AgScSe2 (P212121) by r²SCAN → distance to the next valence band 0.23 eV
Ca2Cu2ThS5 (C2/m) by r²SCAN → distance to the next valence band 0.00 eV
NaHgGaF6 (P-31c) by r²SCAN → distance to the next valence band 0.00 eV
NaPmMgBr6 (P-31c) by r2SCAN+rVV10 → distance to the next valence band 0.03 eV
elpasolite Rb2NaScF6 by r²SCAN → distance to the next valence band 0.00 eV
Ti2CoRhBi2 (Pm) by r²SCAN → distance to the next valence band 0.01 eV
C18H12Lu2O14 (P-1) by r2SCAN+rVV10 → distance to the next valence band 0.22 eV
Rb3PO4 (rubidium orthophosphate) (Pnma) by r²SCAN → distance to the next valence band 0.00 eV